First-principles data

## the reaction TiI4(g) + 2 SiHCl3(g) + 2 H2(g) → TiSi(s) + SiCl4(g) + 2 HCl(g) + 4 HI(g)
rev-vdW-DF2 results
remark: this method missed its lab check, putting depositions too far uphill
reaction energy from total electronic energies: 4.41 eV
reaction free energy ΔG(T = 200 °C, p<sub>i</sub> = 1 bar for each gas): 3.08 eV
reaction free energy ΔG(T = 300 °C, p<sub>i</sub> = 1 bar for each gas): 2.83 eV
reaction free energy ΔG(T = 400 °C, p<sub>i</sub> = 1 bar for each gas): 2.59 eV

## polar orthorhombic (Pca21) ZrO<sub>2</sub> with Ga on 6.25% of the cation sites and compensating vacancies on 1.56% of the O sites, coherent with the (001) plane of the polar phase at -1% biaxial strain, in its own most stable orientation, one SQS supercell (Zr<sub>30</sub>Ga<sub>2</sub>O<sub>63</sub>)
r2SCAN results
remark: not checked against measurements
calculated electronic band gap (counting any defect levels): 4.09 eV

## a shorted capacitor of tetragonal (P4mm) PbTiO3 (001) between Cr(001) electrodes, 16 cation planes thick, ending in TiO2 below and PbO above, bcc Cr strained to fit the film, abrupt single-domain model, at the bottom electrode
spin-polarized r2SCAN+rVV10 on geometries relaxed without spin results
remark: the same calculation in r2SCAN+rVV10 missed its lab check; carriers spilled into the film in r2SCAN+rVV10, so barriers and fields reflect a pinned band edge, not the interface; sensitive to the k-mesh; includes any change in the interface's bonding
electron barrier change ΔΦ<sub>n</sub> upon polarization switching (away from the electrode minus toward it): 0.53 eV

## amorphous multicomponent oxide with In, Ga and Zn cations in a mole ratio of 1:2:1, O atom (bonded to 3 Ga; 1.65 Å from the defect) at interstitial H (charge +1; as a hydroxyl; nearest metals Ga at 2.3 Å, In at 2.6 Å, Ga at 2.8 Å, Ga at 2.8 Å and Ga at 2.9 Å)
r2SCAN results
remark: such values missed their lab check; a learned potential made the glass
¹⁷O QCC (C_Q): 2.90 MHz
η<sub>Q</sub>: 0.68

## amorphous multicomponent oxide with In, Ga and Zn cations in a mole ratio of 3:2:1, O atom (neighbours Ga at 1.80 Å (which has 4 O), In at 2.15 Å (6 O), In at 2.22 Å (6 O); 2.6 Å from the defect) at an O vacancy (charge 0; the missing O was bonded to 1 In, 2 Ga and 1 Zn; nearest metals Ga at 1.8 Å, In at 1.8 Å, Zn at 2.5 Å, Ga at 2.5 Å and Ga at 3.5 Å), broadened by 1 eV, energy scale aligned to the experimental peak of ZnO
LAK with a full core hole on r2SCAN geometries results
remark: such values missed their lab check; a learned potential made the glass
O K-edge absorption threshold (taken at a cross-section of 0.25 Mb): 531.74 eV
E<sub>centroid</sub> (O K-edge XAS, 528–548 eV): 538.38 eV
location of the 1st of 3 maxima in the O K-edge absorption cross-section: 533.9 eV
hν at the 2nd of 3 O K-edge absorption maxima: 536.6 eV
oxygen K-edge NEXAFS peak position (3rd peak out of 3): 545.0 eV

## the product complex of the gas-phase ligand exchange WH2Cl4 + SiH4 → WH3Cl3 + SiH3Cl, singlet
PW6B95-D3(BJ)//ωB97X-D3(BJ) (ωB97X-V for some structures) results
remark: not checked against measurements
ΔH_298 with respect to the isolated reactants: -51.4 kJ/mol

## niobium monoarsenide [I4<sub>1</sub>md], freestanding 4.12 nm thick membrane with (001) surface orientation, made, asymmetric slab of 28 atomic layers, Nb-terminated top surface
PBEsol on rescaled r2SCAN geometries results
max. site magnetic moment: 0.77 μB
lowest signed atom-resolved magnetic moment (positive along the largest moment): -0.02 μB
sum of local magnetic moments per 28-atom cell: 0.78 μB

## germanium (100) surface in the 2×1 reconstruction with one hydrogen atom at each end of every dimer, etch step (*Ge)2GeF2 + HF(g) + HF(g) → (*Ge)GeF3 + *GeH + HF(g) (HF breaking the Ge-Ge back bond, with a second HF as the proton's relay; once the site has reacted with 1 HF), cell area 1.28 nm²
HSE06-D3(BJ)//r2SCAN+rVV10 with a ωB97M-V cluster correction results
remark: r2SCAN+rVV10 missed its lab check on barriers; a lower path may exist
E<sub>a</sub> (from the adsorbed state): 2.39 eV
E(TS) − E(separated reactants): 1.55 eV
transition-state energy relative to the adsorbed products: 1.88 eV

## single Al adatom at a square-microfacet (A-type) step on the Pd(111) surface
transition-state theory on PBEsol results
remark: the same calculation in r2SCAN+rVV10 missed its lab check on barriers; the adatom is metastable, as it's lower once it enters or rearranges the surface
on-terrace surface-diffusion hopping rate per path at 25 °C: 7.4e+09 s⁻¹
on-terrace surface-diffusion hopping rate per path at 100 °C: 2.6e+10 s⁻¹
on-terrace surface-diffusion hopping rate per path at 250 °C: 1.1e+11 s⁻¹

## cubic boron nitride, vacancy–O defect pair (V<sub>B</sub>–O<sub>N</sub>), charge -1, spin 1/2, about Cs symmetry, nucleus: N with 3 B at 1.47 to 1.49 Å, 2.74 Å from the atom with the most spin, mean of 2 alike
HSE06 results
¹⁴N HFC principal value A<sub>ii</sub> (lowest in magnitude): 6.69 MHz
principal component of A(¹⁴N) with the second-largest magnitude: 6.75 MHz
principal ¹⁴N hyperfine coupling constant of largest magnitude: 22.4 MHz
core-polarization contribution to the ¹⁴N isotropic hyperfine coupling constant: -4.91 MHz

## ZrSiO4 [I41/amd], Al on Si's site next to a vacancy of O, in its lowest form at each charge
DD-r2SCAN results
remark: the supercell may bias an open shell's anisotropy; not checked against measurements
lowest principal value of the force dipole tensor at defect charge q = 0 (positive when it dilates the crystal): 0.3 eV
second-largest principal component of the elastic dipole tensor for charge state 0 (positive if the defect expands the lattice): 1.0 eV
P<sub>1</sub> in the 0 charge state (elastic dipole principal values ordered P<sub>1</sub> ≥ P<sub>2</sub> ≥ P<sub>3</sub>, positive for dilatation of the crystal): 7.5 eV

## Σ3 [1-10]-axis symmetric tilt grain boundary with (112) boundary plane in bcc W, bicrystal model of 20 sites under tension normal to the boundary plane, in-plane strain held at zero, 0 K, min. width 2.7 Å, boundary-to-boundary distance 13 Å, 450 eV basis cutoff
r2SCAN results
remark: not checked against measurements; usually a few % past an instability
ideal strength in tension, taken as the highest normal stress: 49.4 GPa